Simulation summary

1. amorphous InGaZnO4, Ga atom (bonded to 4 O; 3.81 Å from the defect) at an O vacancy holding one H (charge +1; as H on metal; the missing O was bonded to 1 In and 2 Zn; nearest metals Zn at 2.0 Å, In at 2.1 Å, Zn at 2.3 Å, Ga at 2.8 Å and Ga at 3.0 Å): HSE06 on r2SCAN geometries (remark: such values missed their lab check; a learned potential made the glass) NQCC C_Q for Ga-71 10.1 MHz